DFT results

vdW-DF gives tetragonal LaSn2Pb in P4/mmm, #123 (remark: doubtful: it includes the strain energy of another functional's geometry) an energy of mixing ΔE_mix (reference states: LaSn3 and LaPb3, both in space group Pm-3m) of 3.394 meV atom⁻¹.